{"compound": "Ba2CaMoO6", "space_group": "I4/m", "method": "DFT-r2SCAN", "net magnetic moment [μB per atom]": 0.00}
{"compound": "Rb2US4", "space_group": "I4/mmm", "method": "r2SCAN+rVV10", "net magnetic moment [μB per atom]": 0.00}
{"compound": "HfCo6BP3", "space_group": "P-6m2", "method": "DFT-r2SCAN", "net magnetic moment [μB per atom]": 0.25}
{"compound": "Li4Mn2As3", "space_group": "I4/mmm", "method": "DFT-PBE", "net magnetic moment [μB per atom]": 0.00}
{"compound": "AgPdCrF6", "space_group": "R3", "method": "r2SCAN+U+rVV10", "net magnetic moment [μB per atom]": 0.00}
{"compound": "BaPd3As2", "space_group": "P6/mmm", "method": "DFT-r2SCAN", "net magnetic moment [μB per atom]": 0.00}
{"compound": "RbNa2BP2", "space_group": "I4/mmm", "method": "r2SCAN+rVV10", "net magnetic moment [μB per atom]": 0.00}
{"compound": "Ti3BN", "space_group": "Cmcm", "method": "DFT-r2SCAN", "net magnetic moment [μB per atom]": 0.00}
{"compound": "Cs2CuO2", "space_group": "Ibam", "method": "DFT-r2SCAN", "remark": "the magnetic order is undecided", "net magnetic moment [μB per atom]": 0.20}
{"compound": "K4Pb3Bi3Se10", "space_group": "C2/m", "method": "r2SCAN+rVV10", "remark": "the magnetic order is undecided", "net magnetic moment [μB per atom]": 0.04}
{"compound": "OsBeGe", "space_group": "I4mm", "method": "DFT-r2SCAN", "net magnetic moment [μB per atom]": 0.00}
{"compound": "low-temperature phase MnBi", "space_group": "P63/mmc", "method": "DFT-r2SCAN", "net magnetic moment [μB per atom]": 1.98, "experiment": "saturation moment per atom 1.9 μB (NiAs type)"}
{"compound": "Na2RaSb2", "space_group": "I4/mmm", "method": "r2SCAN+rVV10", "net magnetic moment [μB per atom]": 0.00}
{"compound": "BiTh2O5", "space_group": "C2/m", "method": "DFT-PBE", "net magnetic moment [μB per atom]": 0.00}
{"compound": "Li2Ga2Se3S", "space_group": "P21", "method": "DFT-PBE", "net magnetic moment [μB per atom]": 0.00}
{"compound": "TlCuHfSe3", "space_group": "Cmcm", "method": "DFT-PBE", "net magnetic moment [μB per atom]": 0.00}